First-principles data

Al2 O6 Sc1 Y1 (space group P-3m1, #164), (10-10)-plane biaxial strain: +0.5% by DFT (PBE) -> calculated E_gap 3.79 eV